First-principles data

Q: What does rev-vdW-DF2 give for the band of the antisymmetric deformation of CH3 bonded to C (mixed with the antisymmetric deformation of CH3 bonded to N; scissor of CH2 bonded to C and N; 10 modes per cell) at the reacting site after the step Hf(NEtMe)4 → Hf(NEtMe)3* + NEtMe* on bare β-Si3N4(0001) (1.5 nm² cell) (remark: not checked against measurements; the product may have lower forms)?
A: The infrared band strength per cell for out-of-plane polarisation is 24 km/mol.

Task: estimate the r²SCAN+rVV10 result for the band of the Si-O stretch of O bonded to Hf and Si (mixed with the Hf-O stretch of O bonded to Hf and Si; one mode per cell) at the reacting site before the step Hf-O-H* + SiCl4 → Hf-O-SiCl3* + HCl (earlier: HfCl4 binds at O-H and loses Cl as HCl, then H2O replaces the grafted group's Cl with OH, releasing HCl (three times)) on alpha-cristobalite SiO$_2$ (101) surface carrying 4.9 × 10¹⁴ single silanols/cm² (in-plane cell area of 1.6 nm²) (remark: not checked against measurements).
Answer: infrared band strength per cell for out-of-plane polarisation 380 km/mol

Q: What does r²SCAN+rVV10 give for the band of the Si-O stretch of O bonded to two Al and Si (mixed with the skeletal bend at Si bonded to three C and O; one mode per cell) at the reacting site after the step O-H* + SiMe3(NMe2) → O-SiMe3* + HNMe2 on OH-terminated α-Al$_2$O$_3$(0001) with 15.3 bridging OH nm⁻² (in-plane cell area of 1.4 nm²) (remark: not checked against measurements; the product may have lower forms)?
A: The infrared band strength per cell for out-of-plane polarisation is 190 km/mol.

Task: estimate the DFT (PBEsol) result for the band of the bend of SiH bonded to Cl and two Si (the higher in wavenumber of 2 such; one mode per cell) at the reacting site before the step Cl* + H* → HCl(g) (with one atom from each of two neighbouring top atoms that aren't dimerised (SiH-Cl and GeH-H); each site atom also has an outer H) on otherwise H-covered Si(001)-2×1 (2.4 nm² cell) (remark: not checked against measurements).
Answer: infrared band strength per cell for out-of-plane polarisation 13 km/mol